DFT results

m-HfO2, C replacing O, on the O site with 3 Hf neighbours at a mean 2.08 Å, net spin 0 μB at charge +4 and 1 μB at charge +3, in a metastable form at charge +3
functional: HISS
remark: it has rearranged away from the named sites; such values missed their lab check
E_em^vert (e⁻ capture, initial q = +4): 1.76 eV
vertical defect-to-conduction-band transition energy, initial charge +3: 4.72 eV

beta-Si3N4, Ge replacing N, on the N site with 3 Si neighbours at a mean 1.73 Å, net spin 0 μB at charge +3 and 1 μB at charge +2, in a metastable form at charge +3
functional: r2SCAN
remark: one charge is never the lowest (negative U); one charge would lose its carrier to a band; such energies were too low in their lab check
E_em^vert (e⁻ capture, initial q = +3): 3.78 eV
vertical optical ionization energy, hole to the valence band, initial charge state +3: 1.21 eV